Simulation summary

At the SevenNet-0 (machine-learned potential) level, Ge₂SiN₄ in Cc ((010) in-plane biaxial strain of -4.5%, no out-of-plane cell relaxation) shows a strain energy per atom of 71.43 meV per atom and an average in-plane stress (tensile positive) of -24.85 GPa. According to PET-MAD-S 1.6 (machine-learned potential), Ni₂Cu₃ in C2/m (under biaxial strain of -0.75% in the (100) plane) has a strain energy per atom of 1.196 meV per atom and an average in-plane stress (tensile positive) of -2.330 GPa. According to PBE+D3(BJ), InGa₂Sb₃ in Imm2 ((001) in-plane biaxial strain of +2%, no out-of-plane cell relaxation) has a strain energy per atom of 7.654 meV per atom and an average in-plane stress (tensile positive) of 1.882 GPa. At the LDA level, BaSrTi₂O₆ in Fm3̄m (under biaxial strain of +1.2% in the (110) plane) shows a strain energy per atom of 3.970 meV per atom and an average in-plane stress (tensile positive) of 4.659 GPa. At the MACE-MPA-0 (machine-learned potential) level, SnGeSi₂O₈ in Pm (under biaxial strain of +2% in the (001) plane) shows a strain energy per atom of 8.922 meV per atom and an average in-plane stress (tensile positive) of 7.415 GPa. According to LDA, In₄AlP₂Sb₃ in Imm2 (under biaxial strain of +0.5% in the (001) plane) has a strain energy per atom of 0.331 meV per atom and an average in-plane stress (tensile positive) of 0.366 GPa. At the MACE-MPA-0 (machine-learned potential) level, ordered Ga₀.₅Al₀.₅P in R3m (under biaxial strain of +2% in the (112̄0) plane) shows a strain energy per atom of 8.684 meV per atom and an average in-plane stress (tensile positive) of 3.304 GPa. At the PBEsol level, Tl₂BiSbS₄ in C2/m (applied [100]–[010] shear of +4.5%) shows a strain energy per atom of 6.115 meV per atom and a shearing stress (τ) of 1.708 GPa. According to EAM (force field), W2Mo3 in C2/m (+1.5% uniaxial strain along [100]) has a strain energy per atom of 4.028 meV per atom and an axial stress under uniaxial loading (tensile positive) of 5.420 GPa. According to LDA, stannite Cu2HgGeS4 in I-42m (+2.25% biaxial strain in the (001) plane) has a strain energy per atom of 5.097 meV per atom and an average in-plane stress (tensile positive) of 1.859 GPa. According to PET-MAD-S 1.6 (machine-learned potential), Na₂PtO₃ in Fddd (under biaxial strain of -2% in the (001) plane) has a strain energy per atom of 5.946 meV per atom and an average in-plane stress (tensile positive) of -4.427 GPa. According to PBE, ordered Sn₀.₁₂₅Si₀.₈₇₅C in R3m (+2% axial strain in the [112̄0] direction) has a strain energy per atom of 5.423 meV per atom and an axial stress under uniaxial loading (tensile positive) of 7.655 GPa. At the PET-OMat-S (machine-learned potential) level, brannerite-type CdV₂O₆ (under biaxial strain of +1% in the (010) plane) shows a strain energy per atom of 0.901 meV per atom and an average in-plane stress (tensile positive) of 1.030 GPa. At the PET-OMAD-S (machine-learned potential) level, K₂ZrO₃ in Pnma (applied [001]–[010] shear of +6.75%) shows a strain energy per atom of 4.854 meV per atom and a shearing stress (τ) of 1.288 GPa. At the PET-OMat-S (machine-learned potential) level, Ce₂BiO₂ in I4/mmm (under biaxial strain of -3% in the (100) plane) shows a strain energy per atom of 15.53 meV per atom and an average in-plane stress (tensile positive) of -4.320 GPa. According to PBEsol, ordered Si₀.₅Ge₂.₅N₄ in Pm (-0.75% axial strain in the [001] direction) has a strain energy per atom of 0.471 meV per atom and an axial stress under uniaxial loading (tensile positive) of -1.634 GPa. According to PET-OMat-S (machine-learned potential), Ta₄Nb₃C₇ in R3m (under biaxial strain of +2% in the (0001) plane) has a strain energy per atom of 13.70 meV per atom and an average in-plane stress (tensile positive) of 9.668 GPa. According to PBEsol, trigonal Te in P3121 (+2.4% uniaxial strain along [1-100]) has a strain energy per atom of 1.461 meV per atom and an axial stress under uniaxial loading (tensile positive) of 0.708 GPa. According to PBEsol, ordered Ga₀.₇₅Al₀.₂₅P in Amm2 (under biaxial strain of -1.5% in the (001) plane) has a strain energy per atom of 4.199 meV per atom and an average in-plane stress (tensile positive) of -2.166 GPa. According to MACE-MPA-0+D3(BJ) (machine-learned potential), Lu₂TaNbO₈ in P2 (-2.25% axial strain in the [100] direction) has a strain energy per atom of 5.373 meV per atom and an axial stress under uniaxial loading (tensile positive) of -6.321 GPa. According to PET-OMat-S (machine-learned potential), Fe₂TiO₅ in Cmc2₁ (-1.5% axial strain in the [100] direction) has a strain energy per atom of 1.533 meV per atom and an axial stress under uniaxial loading (tensile positive) of -2.734 GPa. According to PET-OMat-S (machine-learned potential), Ag₅NiSn₂ in Pmm2 (-2% axial strain in the [100] direction) has a strain energy per atom of 1.507 meV per atom and an axial stress under uniaxial loading (tensile positive) of -1.353 GPa. According to EAM (force field), Fe₂PtNi₉ in Cmmm (+1.6% axial strain in the [100] direction) has a strain energy per atom of 1.643 meV per atom and an axial stress under uniaxial loading (tensile positive) of 2.848 GPa. According to PBE+D3(BJ), In₃GaSe₂S₂ in P3m1 (under biaxial strain of -1.5% in the (0001) plane) has a strain energy per atom of 3.622 meV per atom and an average in-plane stress (tensile positive) of -1.437 GPa. At the PET-OMat-S (machine-learned potential) level, HfMo2N3 in P63/mmc (+3% biaxial strain in the (11-20) plane, other dimensions held) shows a strain energy per atom of 43.61 meV per atom and an average in-plane stress (tensile positive) of 20.46 GPa. At the MACE-MPA-0 (machine-learned potential) level, Fe in I4/mmm (under biaxial strain of +0.8% in the (001) plane) (remark: doubtful) shows a strain energy per atom of 0.368 meV per atom and an average in-plane stress (tensile positive) of 0.642 GPa. According to PET-OMat-S (machine-learned potential), Co₃NiSiGe in Pm ((010) in-plane biaxial strain of +4.5%, no out-of-plane cell relaxation) has a strain energy per atom of 50.93 meV per atom and an average in-plane stress (tensile positive) of 14.44 GPa. At the PBEsol level, ordered Hf₀.₅Zr₀.₅O₂ in P4̄m2 (+1.2% axial strain in the [001] direction) shows a strain energy per atom of 1.292 meV per atom and an axial stress under uniaxial loading (tensile positive) of 3.515 GPa. According to PET-OMat-S (machine-learned potential), cubic K₂OsBr₆ (uniaxially strained by +2% along [001], zero transverse strain) has a strain energy per atom of 0.654 meV per atom and an axial stress under uniaxial loading (tensile positive) of 0.296 GPa. According to PET-MAD-S 1.6+D3(BJ) (machine-learned potential), Y₂Ga₂AlInN₆ in P1 ((001) in-plane biaxial strain of +1.6%, no out-of-plane cell relaxation) has a strain energy per atom of 7.884 meV per atom and an average in-plane stress (tensile positive) of 5.587 GPa. At the RPBE+D3 level, B1 RbF (under biaxial strain of -3% in the (110) plane) shows a strain energy per atom of 6.665 meV per atom and an average in-plane stress (tensile positive) of -1.267 GPa. According to rigid-ion Morse (force field), GeSiO4 in P21/c (+2.4% biaxial strain in the (010) plane) has a strain energy per atom of 17.30 meV per atom and an average in-plane stress (tensile positive) of 12.60 GPa.